[MACE-MPA-0 (machine-learned potential)] orthorhombic Ca₂GeS₄(0 1 0) slab in Fddd, 12.1 Å film: E_surf = 0.6 J/m^2
[DFT (PBEsol)] monoclinic InPt₂Ba₂(0 1 0) slab in C2/c, 12.4 Å film: E_surf = 0.9 J/m^2
[DFT (PBEsol)] tetragonal CoZrHfSi₂(1 0 0) slab in I4̄m2, 3.8 Å film: E_surf = 1.7 J/m^2
[hybrid DFT (HSE06)] cubic Rh₆Ca₂B(1 1 1) slab in Fm3̄m, 9.3 Å film (remark: doubtful: it includes the strain energy of another functional's geometry): E_surf = 1.5 J/m^2
[LDA+U] trigonal CrLiSe₂(101̄0) slab in P3̄m1, 9.5 Å film (remark: doubtful: it includes the strain energy of another functional's geometry): E_surf = 0.8 J/m^2
[hybrid DFT (HSE06)] monoclinic Cu₄NiCo(0 1 0) slab in Cm, 6.1 Å film (remark: doubtful: it includes the strain energy of another functional's geometry): E_surf = 1.5 J/m^2
[PET-MAD-S 1.6 (machine-learned potential)] monoclinic La₂S₃(0 1 0) slab in C2/m, 6.3 Å film: E_surf = 0.5 J/m^2
[PET-MAD-S 1.6 (machine-learned potential)] hexagonal Zn₆Y₂Ge₃(101̄0) slab in P6̄2m, 19.4 Å film: E_surf = 1.1 J/m^2
[DFT (PBEsol)] tetragonal Pd₂Cr₃(1 1 0) slab in I4/mmm, 7.8 Å film: E_surf = 2.4 J/m^2
[SevenNet-0 (machine-learned potential)] hexagonal NiZr₂P₂(101̄0) slab in P6₃/mmc, 6.5 Å film: E_surf = 1.7 J/m^2
[DFT (PBEsol)] ZnO in I4/m, (110) surface, 5.8 Å film: E_surf = 0.5 J/m^2
[DFT (r2SCAN)] NiCuAl2 in R3m, (11-20) surface, 6.8 Å film: E_surf = 1.4 J/m^2
[DFT (PBEsol)] TiCu2 in P6/mmm, (10-10) surface, 14.5 Å film: E_surf = 2.4 J/m^2
[WC] PdNiSb in F-43m, (110) surface, 8.3 Å film (remark: doubtful: it includes the strain energy of another functional's geometry): E_surf = 1.3 J/m^2
[MACE-MPA-0 (machine-learned potential)] tetragonal AlHf₈(1 1 0) slab in I4/mmm, 13.2 Å film: E_surf = 1.8 J/m^2
[MACE-MPA-0 (machine-learned potential)] tetragonal Ga₄Co₅Mn(1 1 0) slab in P4/mmm, 6.0 Å film: E_surf = 1.6 J/m^2
[r2SCAN+SOC] LuPtAl in Pnma, (100) surface, 10.0 Å film (remark: doubtful: it includes the strain energy of another functional's geometry): E_surf = 1.6 J/m^2
[BLYP] trigonal ZnIr₃Sc₂(112̄0) slab in P3̄m1, 13.3 Å film: E_surf = 1.6 J/m^2
[vdW-DF] cubic TlHg(1 1 0) slab in Pm3̄m, 5.3 Å film: E_surf = 0.4 J/m^2
[DFT (r2SCAN)] tetragonal ZnFe₄Hf₅(1 1 0) slab in P4/mmm, 4.4 Å film: E_surf = 2.2 J/m^2
[N12] monoclinic Zr₄BTe₄(0 1 0) slab in C2/m, 7.5 Å film (remark: doubtful: it includes the strain energy of another functional's geometry): E_surf = 1.2 J/m^2
[DFT (PBEsol)] orthorhombic Al₅Ru₆P(0 0 1) slab in Immm, 12.5 Å film: E_surf = 2.5 J/m^2
[hybrid DFT (HSE06)] BeO in P63/m, (0001) surface, 6.9 Å film: E_surf = 1.2 J/m^2
[DFT (r2SCAN)] Mg2LaY2 in Cmcm, (001) surface, 11.0 Å film: E_surf = 0.9 J/m^2
[r2SCAN+D3(BJ)-ATM] VIr2 in I41/amd, (001) surface, 11.5 Å film: E_surf = 3.7 J/m^2
[hybrid DFT (HSE06)] RuAl2 in Fddd, (010) surface, 6.0 Å film (remark: doubtful: it includes the strain energy of another functional's geometry): E_surf = 2.7 J/m^2
[PET-OMat-S (machine-learned potential)] tetragonal PdRh₄Ta₅(1 0 1) slab in P4/mmm, 11.2 Å film: E_surf = 2.4 J/m^2
[SCAN+rVV10] Ca3Bi2Sb in P63/mcm, (10-10) surface, 21.5 Å film (remark: doubtful: it includes the strain energy of another functional's geometry): E_surf = 0.7 J/m^2
[vdW-DF2] orthorhombic ZnRb₂Ge(0 1 0) slab in Cmcm, 11.8 Å film (remark: doubtful: it includes the strain energy of another functional's geometry): E_surf = 0.6 J/m^2
[DFT (LDA)] tetragonal CuPdPtHf(1 0 0) slab in I4̄m2, 9.9 Å film (remark: doubtful: it includes the strain energy of another functional's geometry): E_surf = 2.5 J/m^2
[DFT (r2SCAN)] Ba2CaSeO6 in Fm-3m, (110) surface, 11.5 Å film: E_surf = 1.3 J/m^2
[hybrid DFT (HSE06)] VCr2Mn in I4/mmm, (100) surface, 8.0 Å film (remark: doubtful: it includes the strain energy of another functional's geometry): E_surf = 3.7 J/m^2